ZrPtNi2Pd2 in Imm2 by HSE06 (remark: doubtful: the cell and its end members may not have kept one structure) => energy of mixing from ZrPtNi4 and ZrPtPd4 in the F-43m structure 6.946 meV/atom
ZrPtNiPd3 in R3m by LDA (remark: doubtful: the cell and its end members may not have kept one structure) => energy of mixing from ZrPtNi4 and ZrPtPd4 in the F-43m structure 1.362 meV/atom